Calculated properties

According to DFT (r2SCAN), Ru2ZrSi (#225) (remark: without LO-TO splitting) has a top optical phonon of 261 cm⁻¹.